Zn substituted at the Zr position in non-crystalline Ni₅₀Zr₅₀, site-averaged
functional: RPBE on r2SCAN geometries
remark: not checked against measurements; a learned potential made the glass; only 2 sites gave a value
formation energy of the substitutional atom, bulk Zn and Zr references: 0.02 eV

substitutional Ni on one Sc site 2.6 Å below the Sc-terminated ScSi(010) surface, c shortest, b longest axis, Ni relaxes away from the substitutional position
functional: rev-vdW-DF2
remark: this method missed its lab check on pure metals
substitution energy relative to bulk Sc and ferromagnetic bulk Ni: 2.28 eV
segregation energy ΔE_seg referenced to a like site 4.8 Å beneath the surface (negative values favour this site): -0.03 eV

Ta_Al defect in the topmost plane of the Al-terminated (100) surface of NiAl
functional: BEEF-vdW on rescaled rev-vdW-DF2 geometries
remark: the same calculation in rev-vdW-DF2 missed its lab check on pure metals; the clean slab may be magnetic
substitutional formation energy E_form (Ta supplied by solid tantalum, Al removed to solid aluminum): 1.58 eV

Sc_Ta in ε-TaN(10-11) (N termination, site depth 0.6 Å)
functional: rev-vdW-DF2
remark: this method missed its lab check on pure metals
substitutional formation energy E_form (Sc supplied by solid scandium, Ta removed to solid tantalum): -1.94 eV
segregation energy ΔE_seg referenced to a like site 3.7 Å beneath the surface (negative values favour this site): -0.69 eV

Zr in place of one Rh atom 1.2 Å below the Rh(110) surface
functional: rev-vdW-DF2
remark: this method missed its lab check on pure metals
substitutional formation energy E_form (Zr supplied by solid zirconium, Rh removed to solid rhodium): -2.67 eV
segregation energy ΔE_seg referenced to a like site 5.2 Å beneath the surface (negative values favour this site): -0.48 eV

single Nb-for-Si substitution 3.3 Å under the mixed Ni–Si termination of NiSi(010), b < a < c setting
functional: rev-vdW-DF2
remark: this method missed its lab check on pure metals
substitutional formation energy E_form (Nb supplied by solid niobium, Si removed to solid silicon): 1.43 eV
segregation energy ΔE_seg referenced to a like site 5.0 Å beneath the surface (negative values favour this site): -0.52 eV

Si-terminated C49-TiSi₂(021) with Hf in place of one Si atom 0.3 Å below the surface, a shortest, c intermediate, b longest axis
functional: BEEF-vdW on rescaled rev-vdW-DF2 geometries
remark: the same calculation in rev-vdW-DF2 missed its lab check on pure metals; the real surface would probably be partly covered by its own adatoms
substitutional formation energy E_form (Hf supplied by solid hafnium, Si removed to solid silicon): 0.80 eV
segregation energy ΔE_seg referenced to a like site 5.1 Å beneath the surface (negative values favour this site): -1.13 eV

Ge on Nb's site in amorphous NbN, mean over sites
functional: PBEsol on r2SCAN geometries
remark: not checked against measurements; a learned potential made the glass
formation energy of the substitutional atom, bulk Ge and Nb references: 2.92 eV

In_Mo in MoSi₂(110) (tetragonal, Mo/Si termination, site depth 4.6 Å)
functional: rev-vdW-DF2
remark: this method missed its lab check on pure metals
E_form(In_Mo) with respect to InH₃(g) − 3/2 H₂(g) and solid Mo: 2.84 eV

Ir on one Ti site 4.2 Å below the TiN(100) surface
functional: RPBE on rescaled rev-vdW-DF2 geometries
remark: the same calculation in rev-vdW-DF2 missed its lab check on pure metals
substitutional formation energy E_form (Ir supplied by solid iridium, Ti removed to solid titanium): 6.64 eV

Ag substituted at the Zr position in non-crystalline Ni₅₀Zr₅₀, site-averaged
functional: PBEsol on r2SCAN geometries
remark: not checked against measurements; a learned potential made the glass; only 2 sites gave a value
formation energy of the substitutional atom, bulk Ag and Zr references: 0.42 eV

K substituted at the Ni position in non-crystalline Ni₅₅W₄₅, site-averaged
functional: RPBE on r2SCAN geometries
remark: not checked against measurements; a learned potential made the glass
formation energy of the substitutional atom, bulk K and Ni references: 6.31 eV

La substituted at the W position in non-crystalline Ru₄₆W₂₈N₂₆, site-averaged
functional: RPBE on r2SCAN geometries
remark: not checked against measurements; a learned potential made the glass; only 2 sites gave a value
formation energy of the substitutional atom, bulk La and W references: 0.02 eV

Sc in place of one Cu atom 3.5 Å below the Al-terminated θ-CuAl2(001) surface, Sc relaxes off the site
functional: rev-vdW-DF2
remark: this method missed its lab check on pure metals; in this small cell a structure with slid planes lies lower
substitutional formation energy E_form (Sc supplied by solid scandium, Cu removed to solid copper): 1.30 eV

substitutional Zr on one Si site 2.7 Å below the Si-terminated IrSi(011) surface, b < a < c setting
functional: r2SCAN+rVV10 on rescaled rev-vdW-DF2 geometries
remark: the same calculation in rev-vdW-DF2 missed its lab check on pure metals; a whole plane shifted sideways, so it may depend on the slab's size
substitutional formation energy E_form (Zr supplied by solid zirconium, Si removed to solid silicon): 0.01 eV

single Ir-for-Ti substitution 0.2 Å under the mixed Si–Ti termination of Ti₅Si₃(0001)
functional: RPBE on rescaled rev-vdW-DF2 geometries
remark: the same calculation in rev-vdW-DF2 missed its lab check on pure metals
substitutional formation energy E_form (Ir supplied by solid iridium, Ti removed to solid titanium): -0.65 eV
segregation energy ΔE_seg referenced to a like site 5.1 Å beneath the surface (negative values favour this site): -1.05 eV

Pd_Si in WSi₂(112) (tetragonal phase, Si termination, depth 0.5 Å)
functional: r2SCAN+rVV10 on rescaled rev-vdW-DF2 geometries
remark: the same calculation in rev-vdW-DF2 missed its lab check on pure metals
substitutional formation energy E_form (Pd supplied by solid palladium, Si removed to solid silicon): -0.27 eV
segregation energy ΔE_seg referenced to a like site 4.4 Å beneath the surface (negative values favour this site): -2.47 eV

substitutional H impurity at a lattice site 3.6 Å beneath the (100) surface of Cu, H against the vacancy wall, formation of the vacancy counted
functional: RPBE on rescaled rev-vdW-DF2 geometries
remark: the same calculation in rev-vdW-DF2 missed its lab check on pure metals
substitution energy of H for Cu, H from gaseous ½ H₂, Cu returned to solid Cu: 1.31 eV
segregation energy ΔE_seg referenced to a like site 5.4 Å beneath the surface (negative values favour this site): 0.03 eV

substitutional Pd at the Mo site 0.6 Å below the Si-terminated Mo₃Si(110) surface
functional: rev-vdW-DF2
remark: this method missed its lab check on pure metals
substitutional formation energy E_form (Pd supplied by solid palladium, Mo removed to solid molybdenum): -0.16 eV
segregation energy ΔE_seg referenced to a like site 4.1 Å beneath the surface (negative values favour this site): -1.41 eV

niobium incorporated substitutionally at one site in the highest atomic plane of the stepped molybdenum (321) surface
functional: BEEF-vdW on rescaled rev-vdW-DF2 geometries
remark: the same calculation in rev-vdW-DF2 missed its lab check on pure metals
substitutional formation energy E_form (Nb supplied by solid niobium, Mo removed to solid molybdenum): -0.40 eV
segregation energy ΔE_seg referenced to a like site 4.0 Å beneath the surface (negative values favour this site): -0.03 eV

H in place of one Ni atom 2.0 Å below the ferromagnetic Ni(111) surface, H sits at the side of the vacancy, whose formation is included
functional: RPBE on rescaled rev-vdW-DF2 geometries
remark: the same calculation in rev-vdW-DF2 missed its lab check on pure metals
substitution energy of H for Ni, H from gaseous ½ H₂, Ni returned to ferromagnetic solid Ni: 1.22 eV
segregation energy ΔE_seg referenced to a like site 4.0 Å beneath the surface (negative values favour this site): -0.20 eV

Ta_Si defect in the topmost plane of the Si-terminated (021) surface of ZrSi₂, axes c < a < b
functional: RPBE on rescaled rev-vdW-DF2 geometries
remark: the same calculation in rev-vdW-DF2 missed its lab check on pure metals
substitutional formation energy E_form (Ta supplied by solid tantalum, Si removed to solid silicon): 2.77 eV
segregation energy ΔE_seg referenced to a like site 5.6 Å beneath the surface (negative values favour this site): 0.92 eV

substitutional Rh at the Nb site 1.2 Å below the Si-terminated NbSi₂(10-12) surface
functional: BEEF-vdW on rescaled rev-vdW-DF2 geometries
remark: the same calculation in rev-vdW-DF2 missed its lab check on pure metals
substitutional formation energy E_form (Rh supplied by solid rhodium, Nb removed to solid niobium): -0.09 eV
segregation energy ΔE_seg referenced to a like site 4.1 Å beneath the surface (negative values favour this site): -0.95 eV

Sb substituted at the Ti position in non-crystalline Ru₅₀Ti₅₀, site-averaged
functional: DFT-r2SCAN
remark: not checked against measurements; a learned potential made the glass; only 1 site gave a value
formation energy of the substitutional atom, bulk Sb and Ti references: 0.62 eV

RhAl(110) slab with one H atom substituted at the Al site 4.3 Å below its Al/Rh-terminated surface, H against the vacancy wall, formation of the vacancy counted
functional: r2SCAN+rVV10 on rescaled rev-vdW-DF2 geometries
remark: the same calculation in rev-vdW-DF2 missed its lab check on pure metals
substitution energy of H for Al, H from gaseous ½ H₂, Al returned to solid Al: 2.99 eV

Nb substituted at the Ta position in non-crystalline Ta₃₉Al₁₄N₄₇, site-averaged
functional: RPBE on r2SCAN geometries
remark: not checked against measurements; a learned potential made the glass
formation energy of the substitutional atom, bulk Nb and Ta references: -0.06 eV

Hf substituted at the Ru position in non-crystalline Ru₄₆W₂₈N₂₆, site-averaged
functional: RPBE on r2SCAN geometries
remark: not checked against measurements; a learned potential made the glass; the glass settled further at some sites; only 2 sites gave a value
formation energy of the substitutional atom, bulk Hf and Ru references: -1.60 eV

Pd_Al defect in the topmost plane of the Al-terminated (110) surface of Al₃Ta
functional: BEEF-vdW on rescaled rev-vdW-DF2 geometries
remark: the same calculation in rev-vdW-DF2 missed its lab check on pure metals
substitutional formation energy E_form (Pd supplied by solid palladium, Al removed to solid aluminum): -0.34 eV
segregation energy ΔE_seg referenced to a like site 5.3 Å beneath the surface (negative values favour this site): -0.18 eV

substitutional Ge impurity at a lattice site 4.5 Å beneath the (0001) surface of Ti
functional: BEEF-vdW on rescaled rev-vdW-DF2 geometries
remark: the same calculation in rev-vdW-DF2 missed its lab check on pure metals; magnetic, but relaxed without spin
substitutional formation energy E_form (Ge supplied by solid germanium, Ti removed to solid titanium): -1.44 eV

K substituted at the Ta position in non-crystalline Ta₅₀C₂₅N₂₅, site-averaged
functional: DFT-r2SCAN
remark: not checked against measurements; a learned potential made the glass
formation energy of the substitutional atom, bulk K and Ta references: 4.64 eV

single Mg-for-Ti substitution 0.8 Å under the mixed Si–Ti termination of TiSi(210), lattice parameters b < c < a
functional: rev-vdW-DF2
remark: this method missed its lab check on pure metals
substitutional formation energy E_form (Mg supplied by solid magnesium, Ti removed to solid titanium): 1.34 eV
segregation energy ΔE_seg referenced to a like site 5.1 Å beneath the surface (negative values favour this site): -0.96 eV

substitutional Pd at the Pt site 1.0 Å below the Si-terminated PtSi(011) surface, b < a < c setting
functional: r2SCAN+rVV10 on rescaled rev-vdW-DF2 geometries
remark: the same calculation in rev-vdW-DF2 missed its lab check on pure metals
substitutional formation energy E_form (Pd supplied by solid palladium, Pt removed to solid platinum): 0.34 eV
segregation energy ΔE_seg referenced to a like site 4.0 Å beneath the surface (negative values favour this site): 0.09 eV